{"compound": "low-density amorphous structure of InGaZnO4 at 5.53 grams per cubic centimetre", "system": "O atom (neighbours Ga at 1.94 Å (which has 5 O), Zn at 2.01 Å (4 O), In at 2.12 Å (5 O), In at 2.20 Å (5 O); 3.3 Å from the defect) at interstitial H (charge -1; as H on metal; nearest metals Zn at 1.6 Å, Zn at 1.7 Å, In at 3.2 Å, In at 3.4 Å and Zn at 3.4 Å)", "method": "LAK on r2SCAN geometries", "remark": "such values missed their lab check; a learned potential made the glass; usually not the lowest form at this charge", "¹⁷O quadrupolar coupling constant C_Q [MHz]": -2.17, "electric field gradient asymmetry parameter": 0.54}